{"compound": "pristine Al(111) after an uptake of 10.9 Cl atoms nm⁻²", "system": "recoil ejection of AlCl2 from the surface, AlCl2 given 3.154 eV along the outward surface normal as one unit, bound by 2 Al-Cl bonds, Al 1.96 Å beneath the top atom, 0.83 nm² cell, T = 0 K, one MD run, leaving fragment counted as the kicked atoms and any ligands that stayed on them, without those that detached", "method": "r2SCAN molecular dynamics", "rise of the departing fragment (at 22.43 fs) [Å]": 0.54, "rise of the departing fragment (at 47.59 fs) [Å]": 1.02, "rise of the departing fragment (at 89.82 fs) [Å]": 1.52, "rise of the departing fragment (at 179.43 fs) [Å]": 2.01, "rise of the departing fragment (at 315.78 fs) [Å]": 2.51, "rise of the departing fragment (at 494.98 fs) [Å]": 3.01}